At the rev-vdW-DF2 level, the band of the O-H stretch of hydrogen-bonded OH bonded to three Mg (2 modes per cell) at the reacting site after the step O-H* + MoO2Cl2 → O-MoO2Cl* + HCl on hydroxylated MgO(111), with 13.1 bridging OH per nm² (0.9 nm² cell) (remark: not checked against measurements; the product may have lower forms) shows an infrared band strength per cell for out-of-plane polarisation of 46 km/mol.